First-principles data

r2SCAN predicts that Ba₂AuZn₆Al [C2/m, #12] has a density of states at the Fermi energy of 0.41 per eV per atom.
r2SCAN predicts that Rh5PdGa4 [P4/mmm] has a density of states at the Fermi energy of 0.56 per eV per atom.
r²SCAN+rVV10 gives GeSb₄Se₄ [P3̄m1, #164] a density of states at the Fermi energy of 0.014 per eV per atom.
r2SCAN predicts that HoNi₂B₂ [C2/c, #15] has a density of states at the Fermi energy of 0.44 per eV per atom.
r2SCAN predicts that La₃Ni₂Zn₂Si₄ [Immm, #71] has a density of states at the Fermi energy of 0.57 per eV per atom.
r2SCAN predicts that Mn₄CoZnN₂ [P6̄m2, #187] has a density of states at the Fermi energy of 0.31 per eV per atom.
r2SCAN gives La₃IrIn [Cmmm, #65] a density of states at the Fermi energy of 0.61 per eV per atom.
r2SCAN gives BaRh2In2 [C2/m] a density of states at the Fermi energy of 0.32 per eV per atom.
r2SCAN gives Sc4SiN2S [P-6m2] a density of states at the Fermi energy of 0.28 per eV per atom.
r²SCAN+rVV10 gives La3Cu2Te7 [Ama2] a density of states at the Fermi energy of 0.073 per eV per atom.
r2SCAN gives LaCu₂Ag [R3̄m, #166] a density of states at the Fermi energy of 0.66 per eV per atom.
r2SCAN predicts that Mg₅Au₃Sn [P6₃/mcm, #193] has a density of states at the Fermi energy of 0.27 per eV per atom.
r2SCAN predicts that La₃AuAl₃Sn₂ [P6̄2m, #189] has a density of states at the Fermi energy of 0.48 per eV per atom.
r²SCAN+rVV10 gives LaGaP [C2/m, #12] a density of states at the Fermi energy of 0.26 per eV per atom.
r2SCAN predicts that ZrTa₆Sn₆ [P6/mmm, #191] has a density of states at the Fermi energy of 0.39 per eV per atom.
r²SCAN+rVV10 gives USbSe [P4/nmm, #129] a density of states at the Fermi energy of 0.57 per eV per atom.